Simulation summary

formula, space group, functional, remark, result
Ca3TlBi2, P4/mmm, r2SCAN+rVV10, -, ρ_calc 6.89 g/cm³; energy above the convex hull of competing phases 133 meV per atom; cohesive energy (E_coh) 3.10 eV per atom; DOS(EF) 0.55 per eV per atom
BaIn2Te4, Cccm, r2SCAN+rVV10, -, net magnetization 0.00 μB/atom
Ba₅Bi₂O₂, No. 123, r²SCAN, -, enthalpy of formation -1.90 eV per atom
Pm₄HgSe₃, No. 139, PBEsol, 4f moments left out, net magnetization 0.00 μB/atom